barium lead vanadium oxide (BaPbVO4) (No. 63); r²SCAN (remark: doubtful: the cell and its end members may not have kept one structure); formation energy referenced to the I4/mmm phases of Ba2VO4 and Pb2VO4: 3.923 meV atom⁻¹